When a RhPdZnAl(110) slab (P4mm, #99) (6.4 Å thick film) is calculated with DFT (LDA), the DOS near E$_F$ (about ±0.2 eV) is 0.390 states/eV per atom.